First-principles data

| Compound | Symmetry | System | Functional | Remark | Result |
|---|---|---|---|---|---|
| gaseous Te(vinyl)2 | - | name: divinyltellurium | binary-encounter-Bethe (BEB) theory on Hartree-Fock orbitals with an ωB97M-V threshold | this method missed its lab check | peak total electron-impact ionization cross section 14.8 Å² |
| zinc-blende GaAs | F-43m | O on As's site next to Si on As's site, charge -1, spin 1/2, about C1 symmetry, nucleus: As with 4 Ga at 2.44 to 2.46 Å, 2.46 Å from the atom with the most spin | r2SCAN on HSE06 geometries | this charge is never the stable one | quadrupole coupling eQVzz/h of ⁷⁵As -29.1 MHz; net spin on the atom (in its Voronoi cell) 0.054 electrons |
| wurtzite gallium(III) nitride | P63mc | As-on-N substitution neighboring a Mn-on-Ga substitution, charge -1, spin 5/2, about C3v symmetry, nucleus: Mn with 3 N at 2.05 Å and 1 As at 2.35 Å, part of the defect and with the most spin | PBEsol on HSE06 geometries | transition-metal guests' couplings missed their lab check; the orbital term is left out, and may be large | isotropic ⁵⁵Mn hyperfine coupling a -62.9 MHz; axial ⁵⁵Mn hyperfine coupling b (A∥ = a + 2b) -2.28 MHz |
| amorphous gallium zinc oxide with an atomic Ga:Zn ratio of 1:1 | - | Ga atom (neighbours O at 1.82, 1.84, 1.90 and 1.95 Å; nearest metal Ga at 3.06 Å; 2.1 Å from the defect) at an O vacancy (charge +2; the missing O was bonded to 2 Ga and 1 Zn; nearest metals Zn at 2.1 Å, Ga at 2.1 Å, Ga at 2.5 Å, Ga at 3.1 Å and Ga at 3.7 Å) | DFT (r2SCAN) | not checked against measurements; a learned potential made the glass; includes a lasting rearrangement of the glass; without the cell's charged background, about 0.2 eV higher per unit of positive charge; with the core hole its sign may differ | initial-state Ga 1s binding-energy shift (relative to its element's mean in the defect-free film) 0.68 eV; initial-state Ga 1s binding-energy shift (relative to the same atom without the defect) 0.62 eV |
| hexagonal La2O3 | P-3m1 | Si on La's site, charge 0, spin 1/2, about Cs symmetry, nucleus: La with 7 O at 2.37 to 2.84 Å, 3.92 Å from the atom with the most spin | hybrid DFT (HSE06) | this charge is never the stable one; probably depends on the cell's size | net spin on the atom (in its Voronoi cell) 0.044 electrons; net p spin on the atom (in its PAW sphere) 0.001 electrons; net d spin on the atom (in its PAW sphere) 0.018 electrons; net f spin on the atom (in its PAW sphere) 0.006 electrons |
| Si(100)-2×1 with the dangling bond of every dimer atom saturated by one Br | - | etch step (*Si)2SiBr2 + H2O(g) → (*Si)SiBr2(OH) + *SiH (H2O breaking the Si-Si back bond; once the site has reacted with 1 Br2), simulation box with 1.18 nm² in-plane area | rev-vdW-DF2//r2SCAN+rVV10 | r2SCAN+rVV10 missed its lab check on barriers; includes the strain of a crowded layer; one ligand starts as a bridge to another atom; other bonds change too | activation barrier (from the adsorbed state) 0.54 eV; transition-state energy (relative to the separated reactants) 0.34 eV; reverse barrier 1.59 eV; overall barrier (largest rise from any state to a later one) 0.54 eV |
| zinc-blende gallium(III) phosphide | F-43m | Si-on-Ga substitution neighboring a missing Ga atom, charge state 0, S = 1, approximately Cs symmetry | DD-PBE0 on HSE06 geometries | such values missed their lab check; not corrected for spin contamination | zero-field splitting D (spin-spin part only) -817 MHz; size of the zero-field splitting E (spin-spin part only) 167 MHz |
| the reaction Si3H8* + I* → SiH3SiH2SiH2* + HI* on Si-terminated Mo3Si(110) precovered with 5.9 I per nm² | - | 1.35 nm² cell | rev-vdW-DF2 | this method missed its lab check on clean surfaces' barriers; the layer rearranges into a higher form than its reference, and a lower one may exist; it binds differently on the clean surface | energy of the transition state less that on the clean surface, both relative to the gas 3.79 eV |
| β-Si3N4(0001) with respective NH2 and NH surface densities of 6.0 and 6.0 nm⁻² | - | reaction N-H* + N-Si(NH2)3* → (N)2Si(NH2)2* + NH3 (condensation; following N-H* + SiCl4 → N-SiCl3* + HCl and then N-SiCl3* + NH3 → N-SiCl2(NH2)* + HCl and then N-SiCl2(NH2)* + NH3 → N-SiCl(NH2)2* + HCl and then N-SiCl(NH2)2* + NH3 → N-Si(NH2)3* + HCl; the grafted Si is bonded to one NH of the surface), simulation box cross-sectional area: 1.50 nm2 | transition-state theory on HSE06-D3(BJ)//r2SCAN+rVV10 with a CCSD(T) cluster correction | not checked against measurements; a higher saddle may lie on the way | log10 of the rate constant of crossing the barrier in s⁻¹ (100 °C) -17.6; log10 of the rate constant of crossing the barrier in s⁻¹ (200 °C) -11.4; log10 of the rate constant of crossing the barrier in s⁻¹ (300 °C) -7.4; log10 of the rate constant of crossing the barrier in s⁻¹ (400 °C) -4.6 |
| uncovered (111) face of iridium | - | C atom (bonded to H, 2 C and Ir; one of 5 alike) of intact adsorbed (1,5-cyclooctadiene)(ethylcyclopentadienyl)iridium, θ = 0.63 nm⁻² | PBEsol ΔSCF on r2SCAN+rVV10 geometries | its lab check passed, but had no case like this; partly dissociated, with a bond stretched by over 18% | core-level C 1s binding energy (from the Fermi level, calibrated to one measured line) 283.64 eV |
| gas-phase reaction Ru(C2H5)Cp(CO)2 + SiH3NHSiH3 → Ru(N(SiH3)2)Cp(CO)2 + C2H6 | - | second reactant: a molecular model of an imide bridge; surface modeled: silicon nitride | transition-state theory with Eckart tunneling on ωB97M-V//ωB97X-D3(BJ) | not checked against measurements; one step's saddle wasn't found in DFT | log10 of the reaction probability per collision (100 °C, high-pressure limit) -32.8; log10 of the reaction probability per collision (200 °C, high-pressure limit) -27.2; log10 of the reaction probability per collision (300 °C, high-pressure limit) -23.6; log10 of the reaction probability per collision (400 °C, high-pressure limit) -21.0 |
| (001)-stacked superlattice of perovskite-structured BaTiO3 and CaTiO3 | - | 1 and 1 cation planes in turn, stress-free, space group Pmm2, pseudocubic axes a ≤ b | r2SCAN+rVV10 | not checked against measurements | mean polar displacement of Ti along a 0.000 Å; mean polar displacement of Ti along b 0.205 Å; mean polar displacement of Ti along c 0.000 Å |
| 4H-carborundum | - | Ru-on-Si substitution, 4H polytype, charge +1, spin 1/2, on the hexagonal site of Si, about C1 symmetry, nucleus: Si with 4 C at 1.87 to 1.91 Å, 3.11 Å from the atom with the most spin | PBEsol on HSE06 geometries | sensitive to the k-mesh; rough, as it's sensitive to the k-mesh; the isotropic part lacks core polarization | isotropic ²⁹Si hyperfine coupling a -23.3 MHz; axial ²⁹Si hyperfine coupling b (A∥ = a + 2b) -2.98 MHz |
| gaseous Ni(N(CH3)2)(tmeda)Cl | - | tmeda: tetramethylethylenediamine | ωB97M-V//ωB97X-D3(BJ) | - | energy of the singlet relative to the triplet 20.3 kJ/mol |
| amorphous InGaZnO_x (In/Ga/Zn molar ratio 3/2/1) | - | O atom (bonded to 1 In, 2 Ga and 1 Zn; 3.29 Å from the defect) at interstitial H (charge +1; as a hydroxyl; nearest metals In at 2.4 Å, In at 2.6 Å, Ga at 3.0 Å, In at 3.1 Å and In at 3.3 Å) | DFT (r2SCAN) | such values missed their lab check; a learned potential made the glass | quadrupole coupling C_Q of ¹⁷O 3.78 MHz; field-gradient asymmetry η 0.39 |
| a single Ta adatom on α-cristobalite SiO2(101) with 2.4 OSiMe3 and 2.4 OH per nm² | - | unreacted with the surface | rev-vdW-DF2 | the same calculation in r2SCAN+rVV10 missed its lab check; an atom lies within the surface; rests on an intact structure that is metastable against reacting with the surface | binding energy against the free atom (positive if bound) 0.66 eV |
| adsorbed niobium cluster of 5 atoms on clean TaC(100) | - | most stable structure that is 3D or stands on the surface | r2SCAN+rVV10 | - | shortest Nb-Nb distance within the cluster 2.50 Å; shortest distance to a surface C atom 2.04 Å; net Bader charge on the cluster 1.53 e; net Hirshfeld spin moment on the cluster 0.0 μB; adhesion energy against the free cluster frozen in this shape (positive if bound) 16.47 eV |
| amorphous InGaZnO_x (In/Ga/Zn molar ratio 1/3/2) | - | O atom (bonded to 2 In and 1 Zn; to 2 In and 2 Zn without the defect; 3.78 Å from the defect) at interstitial H (charge +1; as a hydroxyl; nearest metals Ga at 2.3 Å, Zn at 2.4 Å, Zn at 2.4 Å, Ga at 2.7 Å and Zn at 2.7 Å) | LAK on r2SCAN geometries | such values missed their lab check; a learned potential made the glass | quadrupole coupling C_Q of ¹⁷O 3.84 MHz |
| initially bare monoclinic WO3(001), after adsorbing 0.9 HF per nm² | - | 1.08 nm² cell | r2SCAN+rVV10 | - | mean Bader charge (added H bonded to 1 F) 0.74 e; mean H-F bond length (added H bonded to 1 F) 0.987 Å |
| amorphous indium gallium oxide with an atomic In:Ga ratio of 1:2 | - | In atom (bonded to 5 O; to 6 O without the defect; 2.30 Å from the defect) at an O vacancy (charge +2; the missing O was bonded to 3 In and 1 Ga; nearest metals In at 2.3 Å, In at 2.3 Å, Ga at 2.5 Å, In at 2.9 Å and Ga at 3.6 Å) | HSE06 on r2SCAN geometries | such values missed their lab check, which had only other elements; a learned potential made the glass; includes a lasting rearrangement of the glass | quadrupole coupling C_Q of ¹¹⁵In 405 MHz |
| V_O + H near the Al2SiO5/GaN(0001) interface | - | 1.1 Å deep in a-Al2SiO5 on N-face GaN (000-1), interface 2 | DFT (r2SCAN) | one site in one model; the passivant doesn't stay bonded at the defect; includes a wider rearrangement of the stack; its depth differs with its charge; the same calculation in HSE06 missed its lab check | transition level above valence band of GaN (+3/+1) 1.72 eV |
| the aqueous cleavage of the Si-N bond of Si(NHSiH3)3-NH2 (a cluster model of silicon nitride) by water (helped by HF) | - | 3 further explicit waters, etchant at 1 mol/L, an alternative to the lowest path found, associative path | LC-ωPBE-D3(BJ)/SMD//B3LYP-D4 | this method missed its lab check; ωB97M-V's Si-N barriers are far below those from measured etch rates | Gibbs energy barrier at 25 °C (largest rise from the reactants or any minimum reached first) 51.1 kJ/mol |
| amorphous indium gallium oxide with an atomic In:Ga ratio of 1:5 | - | O atom (neighbours Ga at 1.83 Å (which has 3 O), Ga at 1.87 Å (4 O), In at 2.22 Å (5 O); 2.12 Å from the defect) at an O vacancy holding one H (charge +1; as H on metal; the missing O was bonded to 1 In and 2 Ga; nearest metals Ga at 1.6 Å, Ga at 2.0 Å, In at 2.5 Å, Ga at 3.3 Å and Ga at 3.6 Å) | LAK on r2SCAN geometries | such values missed their lab check; a learned potential made the glass | quadrupole coupling C_Q of ¹⁷O 6.07 MHz; field-gradient asymmetry η 0.36 |
| CH3OH(ads) → CH3O(ads) + H(ads) on Rh(111) at a PF3 precoverage of 3.0 nm⁻² | - | slab area 1.01 × 10⁻¹⁴ cm² per cell | rev-vdW-DF2 | this method missed its lab check on clean surfaces' barriers; any barrier to entering the layer is left out | energy of the transition state relative to the gas-phase reactant 0.11 eV |